{"formula": "SiO2 on InGaZnO4 (both amorphous)", "case": "O vacancy with added S (charge +6; 2.8 Å into the amorphous InGaZnO4 from the interface; nearest its centre are S at 0.0 Å, O at 1.5 Å and O at 1.5 Å) in a stack", "xc": "PBEsol on HSE06 geometries", "remark": "atoms' shifts narrowly missed their lab check; one small model of the interface; includes a wider rearrangement of the stack; an unsure alignment; atoms move off their sites; the passivant doesn't stay bonded at the defect", "initial-state O 1s BE shift due to the defect for the atom with the lower of 2 distinct values 1.5 Å from its center [eV]": 1.67, "initial-state O 1s core-level shift (CLS) in binding energy due to the defect for a single atom at 1.5 Å from its centre (higher in value of 2 inequivalent sites there) [eV]": 1.74, "initial-state O 1s XPS shift produced by the defect at a single atomic site 1.6 Å from its center [eV]": 2.10, "initial-state Zn 2p XPS shift produced by the defect at a single atomic site 3.1 Å from its center [eV]": 0.49, "initial-state Ga 2p XPS shift produced by the defect at a single atomic site 3.1 Å from its center [eV]": 1.23, "initial-state O 1s XPS shift produced by the defect at a single atomic site 3.2 Å from its center [eV]": -0.32}
{"formula": "(1-100) GaN capped with SiO2", "case": "N vacancy with added 2 H (charge +3; 0.3 Å into the amorphous SiO2 from the interface; nearest its centre are O at 1.5 Å, Ga at 2.0 Å and H at 2.0 Å) in a stack", "xc": "PBEsol on HSE06 geometries", "remark": "atoms' shifts narrowly missed their lab check; one small model of the interface; atoms move off their sites; the passivant doesn't stay bonded at the defect; a lower structure may be missing", "initial-state O 1s XPS shift produced by the defect at a single atomic site 4.2 Å from its center [eV]": 1.07, "initial-state Si 2p XPS shift produced by the defect at a single atomic site 4.2 Å from its center [eV]": 2.12, "initial-state Si 2p XPS shift produced by the defect at a single atomic site 4.3 Å from its center [eV]": 1.40, "initial-state Ga 2p XPS shift produced by the defect at a single atomic site 4.4 Å from its center [eV]": 1.22, "initial-state O 1s XPS shift produced by the defect at a single atomic site 4.6 Å from its center [eV]": 1.58, "initial-state Ga 2p XPS shift produced by the defect at a single atomic site 4.7 Å from its center [eV]": 1.25}